| crystal | symmetry | method | formation enthalpy [eV per atom] | experimental value |
|---|---|---|---|---|
| orthorhombic MoO2Cl2 | No. 36 | DFT (r2SCAN) | -1.63 | MoO2Cl2 (phase not stated): formation enthalpy = -171.4 kcal/mol (298 K) |